gaseous Mo(O2CH)2, name: bis(formato)molybdenum
functional: ωB97M-V without VV10//ωB97X-D3(BJ)
remark: not checked against measurements
mean static electronic polarizability: 10.3 Å³